Computed values

At the PBEsol level, F at the coincidence interface of Rh(111) with O-terminated α-quartz SiO2(0001) (one solute atom per 0.81 nm², matched at 13:4 surface cells, rotated by 13.9°, SiO2 strained by -1.5% and -1.5%) (remark: not checked against measurements; an idealized interface, with no sites tried inside the SiO2; a lower, rearranged form isn't counted) shows a segregation energy at the most stable site, relative to a substitutional site in bulk Rh (negative = favorable segregation) of -3.04 eV.

At the r2SCAN level, one bromine atom captured by a single vacancy in Ru [P63/mmc] (Br next to 12 Ru) shows a net Bader charge of bromine of -0.27 e and a Br Bader volume of 15.1 Å³.

At the r2SCAN level, w-Al0.67Sc0.33N:B with B at 12.5% of cation sites (stress-free, one quasi-random Al26Sc16B6N48 cell, single domain) (remark: not checked against measurements) shows an elastic stiffness coefficient c11 (Voigt notation) of 293 GPa, an elastic stiffness coefficient c12 (Voigt notation) of 147 GPa, an elastic stiffness coefficient c13 (Voigt notation) of 121 GPa, an elastic stiffness coefficient c33 (Voigt notation) of 185 GPa and an elastic stiffness coefficient c44 (Voigt notation) of 97 GPa.

At the ωB97M(2)//PBE0-D3(BJ) level, the gas-phase reaction Rh(EtCp)(chd) → Rh(chd) + EtCp (chd: 1,3-cyclohexadiene) (remark: not checked against measurements; far from the other functionals; a structure keeps a stray imaginary mode) shows a reaction enthalpy for bond cleavage at 298 K of 489.3 kJ/mol.

At the scalar-relativistic ωB97M-V level, the Cr–Pt pair (neutral atoms, isolated) (lowest electronic state found, relative to the separate atoms) (remark: not checked against measurements) shows a pair potential V(r) at r = 0.7 Å of 717.7 eV, a pair potential V(r) at r = 0.8 Å of 408.8 eV and a pair potential V(r) at r = 0.9 Å of 240.7 eV.

According to r2SCAN on r2SCAN+rVV10 geometries, a surface Ge atom (bonded to 3 Si, and to Si of the adsorbate; 0.4 Å below the adsorbate-free surface's top heavy atom) beside reacted SiMe2(NMe2)2 (split into C4H12NSi (on Ge and Si) and C2H6N (on Si)) on bare Si0.5Ge0.5(100), with buckled dimers (p(2×2)) (coverage 0.82 per nm²) (remark: one random arrangement of the alloy; other products may be lower) has a Bader effective charge of germanium in the ground state of -0.40 e and a Bader charge of Ge with the core hole (hole charge included) of -1.10 e.

According to r2SCAN+rVV10, the reaction O-H* + WF6 → O-WF5* + HF on Cu2O(100) with a bridging OH density of 5.6 nm⁻², as a model of the native oxide on Cu (1.43 nm² cell) has a W–O bond length of the newly formed bond in the product of 1.82 Å.

According to PBEsol + Boltzmann transport with electron-phonon scattering, B2 AlNi (remark: the same calculation in r2SCAN missed its lab check on Hall coefficients for a constant mean free path) has an ordinary R_H at 295 K (low-field limit, negative if electron-like) of 0.374 ×10⁻¹⁰ m³/C and a phonon-limited μ_H(295 K) of 7.0 cm²/Vs.

At the transition-state theory on r2SCAN+rVV10 (no better than guessing on published processes) level, the initial uptake of BCl3 with no inhibitor on bare Si0.5Ge0.5(100), with buckled dimers (p(2×2)) versus amorphous SiO2 with 4.1 OH per nm² (precursor at 10 Pa) (remark: this method missed its lab check on sticking probabilities; first steps on ideal surfaces, not a film's selectivity; one patch of a glass that a learned potential made; the limits are for a further step that takes 1 s or no time; the slab has a lower form; this approach missed its lab check on selectivity; uptake on bare SiGe may be too high) shows a lower bound on log10 S at 400 °C (S being the uptake rate on bare SiGe divided by that on SiO2) of -1.7, a lower bound on log10 S at 500 °C (S being the uptake rate on bare SiGe divided by that on SiO2) of -3.1, a lower bound on log10 S at 600 °C (S being the uptake rate on bare SiGe divided by that on SiO2) of -4.1, a log10 relative uptake rate on bare SiGe vs. SiO2 at 400 °C (upper limit) of 0.5, a log10 relative uptake rate on bare SiGe vs. SiO2 at 500 °C (upper limit) of 0.9 and a log10 relative uptake rate on bare SiGe vs. SiO2 at 600 °C (upper limit) of 1.2.

According to r2SCAN+rVV10, a wurtzite-phase AlN(0001) layer between two aluminum (001) contacts held at the same potential (8 cation planes thick, fcc Al strained to fit the film, abrupt single-domain model, at the interface that the polarization points toward) (remark: not checked against measurements; an electrode reconstructed) has a distance between the film's outermost cation plane and the first electrode plane of 2.55 Å, a Δz_buckling (first electrode layer) of 0.12 Å, a net Bader charge on the half of the electrode adjacent to the interface of -4.10 e/nm², an average Bader charge of the film's outermost N atoms of -2.40 e and a maximum protrusion of film nitrogen beyond the film's outermost cations of -0.60 Å.

According to PBEsol ΔSCF on r2SCAN+rVV10 geometries, a surface Mo atom (bonded to 2 O, H and 10 Mo; 1.1 Å below the adsorbate-free surface's top heavy atom) beside the adsorbed product of the step NH3 → NH2* + H* (NH3 dissociates at a bond to H) on Mo(110), with half a layer of O in threefold hollows (2×1) (coverage 0.89 per nm²) (remark: the product may have lower forms) has a Mo 3d5/2 core-level binding energy (CLBE, Fermi-level reference, aligned to one measured peak) of 228.23 eV and a Mo 3d5/2 binding energy shift relative to the substrate peak of 0.34 eV.

At the r2SCAN level, Pb-substituted SiGe (F-43m, 3.12% Pb occupancy on the Ge site, 7.3×10²⁰ cm⁻³) (ordered alloy, periodic array of neutral dopants, at the undoped r2SCAN lattice, no spin-orbit coupling) (remark: not checked against measurements) shows a L-valley offset from the conduction band edge in the undoped material of 0.421 eV and a doping-induced change in the conduction valley offset E_L − E_c of 0.008 eV.

According to r2SCAN molecular dynamics, the recoil ejection of OH from the surface of amorphous SiO2 (1.4 free OH nm⁻²) (kick along the outward normal to the group OH as a whole, which has 1 O-Si bond to the surface and whose O lies 0.11 Å below the highest atom, 1.45 nm² cell at 0 K, one trajectory after a recoil of 8.042 eV) (remark: a learned potential made the glass) has an OH kinetic energy perpendicular to the surface at 5.78 fs of 6.77 eV, an OH kinetic energy perpendicular to the surface at 12.34 fs of 4.64 eV, an OH kinetic energy perpendicular to the surface at 20.22 fs of 2.78 eV, an OH kinetic energy perpendicular to the surface at 29.21 fs of 1.57 eV, an OH kinetic energy perpendicular to the surface at 44.21 fs of 0.74 eV and an OH kinetic energy perpendicular to the surface at 65.21 fs of 0.34 eV.

At the B2GP-PLYP-D3(BJ)//ωB97X-D3(BJ) level, gaseous Ir(acac)2 (name: bis(acetylacetonato)iridium) (remark: not checked against measurements) shows a first vertical ionization energy of 7.09 eV, an ionization energy (adiabatic) of 6.95 eV, a vertical EA of 1.31 eV, an EA (adiabatic) of 1.30 eV and a VDE of the anion of 1.40 eV.

According to scalar-relativistic r2SCAN, the W–Tl pair (neutral atoms, isolated) (lowest electronic state found, positive if the Tl end is positive) has a dipole moment function μ(R) at R = 1.6 Å of -2.74 D, a dipole moment function μ(R) at R = 1.8 Å of -1.89 D, a dipole moment function μ(R) at R = 2 Å of -1.00 D, a dipole moment function μ(R) at R = 2.2 Å of -1.04 D, a dipole moment function μ(R) at R = 2.4 Å of 0.44 D and a dipole moment function μ(R) at R = 2.6 Å of 0.46 D.

At the HSE06 (partly with r2SCAN force constants) + T-matrix and Boltzmann transport level, interstitial O in wurtzite GaN [P63mc] (charge +1, 1 unpaired electron, no free-carrier scattering, 1e20 defects/cm³, averaged over directions) (remark: the same calculation in r2SCAN missed its lab check on dopants that give free carriers; the defect's scattering is probably a little low; leaves out scattering by the defect's spin or reorientation; from a small supercell, whose images affect the defect strongly) shows a phonon heat conductivity at a temperature of 200 K of 215 W/(m K), a phonon heat conductivity at a temperature of 400 K of 108 W/(m K) and a phonon heat conductivity at a temperature of 600 K of 74.8 W/(m K).

According to PBEsol on HSE06 geometries, hydrogen at an interstitial site neighboring hydrogen at an interstitial site in monoclinic HfO2 (charge -1, spin 1/2, about Ci symmetry, nucleus: Hf with 2 H at 2.05 to 2.49 Å and 7 O at 2.07 to 2.28 Å, 2.05 Å from the atom with the most spin, mean of 2 alike) (remark: hardly checked against measurements for such a metal; this charge is never the stable one; the orbital term is left out, and may be large; the isotropic part lacks core polarization) has a ¹⁷⁷Hf Fermi contact hyperfine interaction of 56.4 MHz and a ¹⁷⁷Hf anisotropic hyperfine parameter b (A∥ = a + 2b) of 8.39 MHz.

According to LC-ωPBE-D3(BJ)/SMD//B3LYP-D4 with no outer waters and a literature proton hydration energy, the aqueous half-reaction [AsO(OH)3] + 2 e⁻ ⇌ [AsO2(OH)]²⁻ + H2O (remark: the same calculation in ωB97M-V/SMD missed its lab check; the method's mean absolute error on like measurements is 0.44 V) has a standard reduction potential E° versus the standard hydrogen electrode of -0.63 V.

According to scalar-relativistic r2SCAN, the Ne–Al pair (neutral atoms, isolated) (lowest electronic state found, positive if the Al end is positive) has a dipole moment function μ(R) at R = 0.9 Å of -3.02 D, a dipole moment function μ(R) at R = 1 Å of -3.22 D, a dipole moment function μ(R) at R = 1.1 Å of -3.34 D, a dipole moment function μ(R) at R = 1.2 Å of -3.38 D, a dipole moment function μ(R) at R = 1.3 Å of -3.35 D and a dipole moment function μ(R) at R = 1.4 Å of -3.26 D.

At the r2SCAN level, a freestanding [100]-oriented nanowire, 0.8 nm in diameter, of Mo2N [I41/amd] (18 atoms per repeat, as Mo12N6) (remark: this method missed its lab check on elements' work functions; partly reconstructed from the ideal cut) shows a workfunction ϕ of 3.92 eV.

According to HSE06, vanadium substituting for indium in zinc-blende InP (neutral, 2 unpaired electrons) has a V self-force constant (same in all directions) of 11.1 eV/Å².

At the r2SCAN+rVV10 level, one Ta atom on free-standing monolayer GaSe with one Se vacancy in the upper face (where it lands from above) (remark: the atom pulls one of the sheet's from its place) shows a Q_B(Ta) of 0.87 e, a Hirshfeld-partitioned spin magnetization on Ta of 0.90 μ_B, a net spin magnetization of 1 μ_B, a shortest tantalum–gallium distance of 2.53 Å and a shortest tantalum–selenium distance of 2.70 Å.

At the r2SCAN-D4//PBE0-D3(BJ) level, the gas-phase reaction BMe2(OiPr) → BMe2(OH) + propene (remark: not checked against measurements) shows a one-step activation enthalpy at 298 K of 230.2 kJ/mol.

At the detailed balance with unit sticking on optB88-vdW//rev-vdW-DF2 level, Ti(C6H6)2 adsorbed on Si-terminated C49-TiSi2(021) (axes a < c < b) (remark: the same calculation in rev-vdW-DF2 missed its lab check on binding energies) shows a log10 of the desorption rate constant in s⁻¹ at 200 °C of 7.1, a log10 of the desorption rate constant in s⁻¹ at 300 °C of 8.7 and a log10 of the desorption rate constant in s⁻¹ at 400 °C of 9.9.

According to r2SCAN, a free-standing 0.46 nm diameter [0001] nanowire of Os [P63/mmc] (5 atoms per repeat) has a fraction of bulk bonds broken in the ideal cut (bond cutoff 3.21 Å) of 60 % and a share of atoms with fewer nearest neighbours than in the bulk (ideal cut) of 100 %.

According to CCSD(T)//PBE0-D3(BJ), the gas-phase reaction cyclo[CHCHCHCHCHCHCHCH] → cyclo[CCHCHCCHCHCHCH] + H2 (remark: the same calculation in ωB97M-V missed its lab check on main-group barriers) has a ΔH‡(298 K), single step of 458.6 kJ/mol.

According to r2SCAN, an O atom (bonded to 1 In, 1 Ga and 1 Zn at 1.82 to 2.05 Å) in amorphous InGaZnO4 of low density (5.53 g/cm³) (defect-free, quenched sample 2) (remark: such values missed their lab check; a learned potential made the glass) has an oxygen-17 quadrupolar coupling C_Q of 4.62 MHz and an asymmetry parameter η of the electric field gradient tensor of 0.43.

At the optB88-vdW//rev-vdW-DF2 level, AlH(CH3CH(CH3)O) adsorption on Al-terminated Al3Ti(110) (remark: the same calculation in rev-vdW-DF2 missed its lab check) shows a formation energy (reference phases: Al(s), CH4(g), H2O(g), H2(g)) of -0.22 eV.

According to r2SCAN-D4/SMD//B3LYP-D4 with no outer waters, the aqueous conversion of [Te(C6H5O7)(OH)4]⁻ (octahedral, singlet, ligand bound by 1 alcohol O and 1 carboxyl O, protonated at carboxyl O) to [TeO(C6H6O7)(OH)3]⁻ (octahedral, singlet, ligand bound by 1 alcohol O and 1 carboxyl O, protonated at carboxyl O ×2) (balanced by liquid water; ligand, in any protonation state: citrate) (remark: not checked against measurements) has a Gibbs energy change under standard-state conditions at 25 °C of 4.2 kJ/mol.

At the r2SCAN+rVV10//rev-vdW-DF2 level, loss of one H atom from adsorbed H2O to the surface, forming OH* and H*, on Si-terminated NbSi2(10-12) (remark: not checked against measurements) shows a reaction energy with each species adsorbed separately of -1.37 eV.

At the r2SCAN+rVV10 on rescaled r2SCAN geometries level, chlorine at an interstitial site in NZr [Fm-3m] (Cl takes a site of N and pushes that atom out, under 1 bar of Cl2, if no compound forms) (remark: not checked against measurements; the small cell strains the interstitial, raising its energy) shows a log₁₀ solubility of Cl (Cl/host atomic ratio) at 100 °C of -89.7, a log₁₀ solubility of Cl (Cl/host atomic ratio) at 400 °C of -51.6 and a log₁₀ solubility of Cl (Cl/host atomic ratio) at 800 °C of -34.0.

According to r2SCAN+rVV10, the reaction SiH2I2(g) → SiH2I* + I* (dissociative adsorption) at the two atoms of one dimer (bare Si and bare Si) on otherwise Cl-covered Si(001)-2×1 (2.36 nm² cell) has a zero-point vibrational contribution to the activation energy out of the adsorbed precursor state of -0.01 eV, a zero-point correction to E_TS, with the separated reactants as the zero of energy of 0.00 eV, a ΔZPE_ads before reaction of 0.01 eV and a zero-point correction to ΔE_rxn, from the separated reactants to the product of 0.04 eV.